Computed values

HSE gives the oxygen vacancy with added hydrogen and fluorine near the interface between amorphous SiO2 and amorphous InGaZnO4 (model 2) (d_int = 6.6 Å (in a-InGaZnO4, from interface #1)) (remark: one site in one model; a nearby site is lower; a lower state of another sort isn't counted; a lower structure may be missing; not checked against measurements) a binding energy (positive if bound) relative to a free H atom and a free F atom (charge +2 before and after) of 8.77 eV, a binding energy (positive if bound) relative to a free H atom and a free F atom (Fermi level at the VBM of amorphous InGaZnO4) of 8.77 eV and a binding energy (positive if bound) relative to a free H atom and a free F atom (Fermi level at mid-gap of amorphous InGaZnO4) of 8.77 eV.

HISS predicts that a V_O + H + F complex near the a-Al2O3/a-InGaZnO4 interface (d_int = 0.7 Å (in a-InGaZnO4, from interface #2)) (remark: one site in one model; not checked against measurements) has a binding energy (positive if bound) relative to a free H atom and a free F atom (charge +1 before and after) of 7.41 eV and a binding energy (positive if bound) relative to a free H atom and a free F atom (charge 0 before and after) of 8.11 eV.

HISS predicts that an O vacancy with added H and F near the interface of amorphous HfO2 on amorphous In2O3 (0.6 Å into the amorphous In2O3 from interface 1) (remark: one site in one model; a lower structure may be missing; its depth differs with its charge; not checked against measurements) has a binding energy (positive if bound) relative to a free H atom and a free F atom (charge +2 before and after) of 8.27 eV, a binding energy (positive if bound) relative to a free H atom and a free F atom (Fermi level at the VBM of amorphous In2O3) of 8.27 eV and a binding energy (positive if bound) relative to a free H atom and a free F atom (Fermi level at mid-gap of amorphous In2O3) of 8.27 eV.

HSE predicts that a V_O + H + F complex near the a-HfO2/a-InGaZn4O7 interface (d_int = 0.6 Å (in a-InGaZn4O7, from interface #1)) (remark: one site in one model; not checked against measurements) has a binding energy (positive if bound) relative to a free H atom and a free F atom (charge +1 before and after) of 5.87 eV and a binding energy (positive if bound) relative to a free H atom and a free F atom (charge 0 before and after) of 7.56 eV.